First-principles data

non-crystalline 52ZnO–33SnO2–15WO3 (mol%); r2SCAN+rVV10 (remark: a learned potential made the glass); density ρ: 6.357 g/cm3; Young's modulus (Y): 100 GPa; average coordination number of the cations: 5.03; mean bond length: 2.007 Å; E_form: -1.80 eV per atom